DFT results

ordered Cd$_{0.5}$Hg$_{0.5}$S$_{0.25}$Se$_{0.75}$ [Amm2]; DFT-LDA (remark: doubtful: it includes the strain energy of another functional's geometry); energy of mixing from Cd4SSe3 and Hg4SSe3 in the Amm2 structure 3.547 meV/atom